Task: estimate the mBJ result for the sodium gold iodide Na4AuI5 (R-3m).
Answer: computed band gap 2.36 eV

Task: estimate the r2SCAN+D3(BJ) result for the calcium gold arsenide CaAuAs (P-6m2) (-2.4% uniaxial strain along [1-100]).
Answer: computed band gap 0.00 eV

Task: estimate the HSE06 result for the niobium titanium platinum sulfide NbTiPt2S8 (C2/m).
Answer: computed band gap 0.00 eV

Q: What does HSE06+D3 give for calomel (HgCl)?
A: The computed band gap is 3.69 eV.
In the lab, HgCl (I4/mmm) shows a band gap of 3.5 eV.

Q: What does HSE06 give for CaSiF6 (R-3)?
A: The computed band gap is 9.78 eV.

Task: estimate the PBEsol+DMFT result for the silver thallium manganese telluride AgTlMnTe2 (F222) (at 1 GPa).
Answer: computed band gap 1.06 eV

Task: estimate the HSEsol result for SnY4PTe2 (Imma) (C2/m order with 62% unlike pairs).
Answer: computed band gap 0.00 eV

Q: What does PBEsol give for the indium aluminum antimonide In6AlSb7 (R3m) (-1% uniaxial strain along [0001])?
A: The computed band gap is 0.00 eV.